Within GGA-PBEsol, a neutral La vacancy (next to 2 Al, 2 Bi and 8 La) in La6AlBi (P4/mmm) (32-atom cell) is found to have a density of states within about 0.4 eV of the Fermi level of 1.235 states/eV per atom.
Within HSE, boron replacing sulfur (6-fold site) in V3S4 (trivanadium tetrasulfide) (P63/m) (substitution level 1/16) is found to have a density of states within about 0.4 eV of the Fermi level of 0.268 states/eV per atom.
A neutral Pt interstitial in Y2Pt4CuGe3 (P-4m2) (30-atom cell) was studied in GGA-PBEsol, where its density of states within about 0.4 eV of the Fermi level equals 0.430 states/eV per atom.
A neutral Ni-on-Ga antisite in TaNi6Ga (P4/mmm) (32-atom cell) was studied in GGA-PBEsol, where its density of states within about 0.4 eV of the Fermi level equals 0.790 states/eV per atom, its spin polarisation near the Fermi level equals -4.80 %, its net spin moment of the cell equals 0.479 μB and its largest spin moment on one atom equals 0.264 μB.